Computed values

With r²SCAN, we obtain for cubic K2TeI6 in Fm-3m (remark: doubtful) a harmonic average of the effective mass of holes over crystal directions of 0.853 m_e.